Calculated properties

With HSE06+rVV10 on r2SCAN+rVV10 geometries, we obtain for a single V atom adsorbed on a free-standing 1H-MoS2 monolayer containing one substitutional Nb at one Mo site (remark: the same calculation in r2SCAN+rVV10 missed its lab check) an E_ads at the most favorable site, referenced to the isolated atom, positive for binding of 3.76 eV, a saddle-point energy for permeation relative to the free atom of 0.41 eV, an energy of the most strongly bound site measured from the adatom state on the pristine sheet of -1.75 eV and an energy change from an adatom on the pristine sheet to the transition state for crossing the sheet of 2.42 eV. Calculations on the Ti_Al-N_i pair in CuAl2 (copper dialuminide) (No. 140) (θ phase structure, 96-site supercell, 4.54 Å apart, sharing no host neighbours, N beside 4 Al) with DFT (r2SCAN) (remark: not checked against measurements) yield a binding energy Eb (positive values indicate an attractive interaction) of 0.075 eV. Calculations on the C-H interstitial pair in RuAl (ruthenium monoaluminide) (No. 221) (CsCl type structure, 108-site supercell, 1.99 Å apart, sharing 3 host neighbours, C beside 2 Al and 4 Ru, H beside 2 Al and 2 Ru) with RPBE on rescaled r2SCAN geometries (remark: not checked against measurements) yield a binding energy Eb (positive values indicate an attractive interaction) of -0.649 eV. With HSE06+rVV10 on r2SCAN+rVV10 geometries, we obtain for one Nb atom on free-standing monolayer 1H-MoS2 with Nb in place of one Mo (remark: the same calculation in r2SCAN+rVV10 missed its lab check; a lower state that displaces an atom of the sheet isn't counted) an E_ads at the most favorable site, referenced to the isolated atom, positive for binding of 4.16 eV and an energy of the most strongly bound site measured from the adatom state on the pristine sheet of -1.47 eV.